DFT results

## 4H-SiC (P6_3mc, No. 186), magnesium at the silicon position (MgSi), 4H polytype, charge 0, spin 1, on the quasi-cubic site of Si, about Cs symmetry, nucleus: Si with 4 C at 1.86 to 1.90 Å, 1.86 Å from the atom with the most spin
HSE06 results
spin-up minus spin-down electron count in the atom's Voronoi cell: 0.003 electrons
spin-up minus spin-down s occupation in the atom's PAW sphere: -0.003 electrons
integrated p spin density inside the atomic PAW sphere: -0.008 electrons
d-orbital spin population in the atom's PAW sphere: 0.010 electrons

## monoclinic ZrO2 (P2_1/c, No. 14), iron at the zirconium position (FeZr), charge +1, spin 5/2, about C1 symmetry, nucleus: Fe with 6 O at 1.80 to 2.22 Å, part of the defect and with the most spin
DD-PBE0 on HSE06 geometries results
spin-up minus spin-down electron count in the atom's Voronoi cell: 3.592 electrons